First-principles data

rev-vdW-DF2 run on (101) surface of α-cristobalite SiO2 with 4.9 Q³ silanols/nm², band of the bend of OH bonded to Si (mixed with the Si-O stretch of OH bonded to Si; motion of the slab's own bonds; the 3rd highest in wavenumber of 3 such; one mode per cell) at the reacting site after the step Hf-O-H* + ZnEt2 → Hf-O-ZnEt* + C2H6 (earlier: HfCl4 binds at O-H and loses Cl as HCl, then H2O replaces the grafted group's Cl with OH, releasing HCl (three times)), supercell cross-section 1.6 nm² (remark: such values missed their lab check in r2SCAN+rVV10; the product may have lower forms) finished: harmonic wavenumber = 871 cm-1